hydrogen interstitial defect in amorphous In-Ga-Zn oxide of metal composition In:Ga:Zn = 2:2:1, 168-atom sample no. 8
functional: HISS
remark: a learned potential made the glass; the activation energy is too high, to judge by measurements
percolation threshold energy for long-range hopping above the most stable site, charge state +1: 1.10 eV

interstitial H in amorphous In-W oxide (In:W = 5:1), 165-atom sample no. 2
functional: HSE06 hybrid DFT
remark: a learned potential made the glass; the activation energy is too high, to judge by measurements on In-Ga-Zn oxides
percolation threshold energy for long-range hopping above the most stable site, charge state +1: 1.71 eV

H interstitial in amorphous In-Ti-O (In:Ti = 5:1), 155-atom sample no. 4
functional: r2SCAN meta-GGA
remark: a learned potential made the glass; the activation energy is too high, to judge by measurements on In-Ga-Zn oxides
percolation threshold energy for long-range hopping above the most stable site, charge state +1: 1.11 eV

interstitial H in amorphous In-Ga oxide (In:Ga = 2:1), 180-atom sample no. 3
functional: HSE06 hybrid DFT
remark: a learned potential made the glass; the activation energy is too high, to judge by measurements
percolation threshold energy for long-range hopping above the most stable site, charge state +1: 1.36 eV